cubic PtInBi (No. 216) by r2SCAN meta-GGA -> states at Fermi level with spin-orbit coupling 0.29 per eV per atom
tetragonal CaAg2Zn2 (No. 139) by r2SCAN meta-GGA -> unscreened plasma energy of free electrons 5.81 eV, least unscreened plasma energy over polarisations 5.62 eV, lowest plasmon 8.38 eV, plasmonic quality −ε1/ε2 at 633 nm 2.6, sunlight absorbed by an opaque piece 16 %, daylight through a 10 nm film 40 %
orthorhombic KCu3O(SO4)2Cl (No. 62) by HSE06 hybrid DFT -> theoretical band gap 3.6 eV
tetragonal Sr3Ca12Zn (No. 123) by r2SCAN meta-GGA -> field gradient Vzz (Zn) 3.44 ×10²¹ V/m², field gradient's asymmetry (Zn) 0.00, quadrupole coupling size (Zn) 10.1 MHz, highest NQR line (Zn) 3.04 MHz
monoclinic YIn5I8 (No. 5) by r2SCAN+rVV10 -> field gradient Vzz (Y) 4.25 ×10²¹ V/m², field gradient's asymmetry (Y) 0.68
orthorhombic Rb3RhO3 (No. 63) by HSE06 hybrid DFT -> theoretical least direct gap 2.62 eV, theoretical band gap with spin-orbit coupling 2.53 eV
tetragonal Cs2RbCd2Br7 (No. 139) by r2SCAN+rVV10 -> hole mass (in the ab plane) 2.3 m_e, hole mass (along c) 48 m_e
trigonal hafnium molybdate (No. 164) by r2SCAN+rVV10 -> electron density of states mass 2.5 m_e, effective density of conduction states at 300 K 9.6e+19 per cm³, distance to the next conduction band 0.00 eV, hole mass 4.1 m_e, hole density of states mass 12 m_e, effective density of valence states at 300 K 1.1e+21 per cm³